First-principles data

spinel CdAl2O4
functional: HSE06
remark: or more
smallest HSE06-calculated vertical energy difference between the electron band and the next band near the CB edge: 3 eV

orthorhombic Ag2HgSiO4 in Fmm2, No. 42
functional: HSE06
remark: or more
smallest HSE06-calculated vertical energy difference between the electron band and the next band near the CB edge: 3 eV

monoclinic ordered Mg0.8Cd0.2O in C2/m, No. 12
functional: HSE06
remark: or more
smallest HSE06-calculated vertical energy difference between the electron band and the next band near the CB edge: 3 eV

Mg4ZnO5 in Immm
functional: HSE06
remark: or more
smallest HSE06-calculated vertical energy difference between the electron band and the next band near the CB edge: 3 eV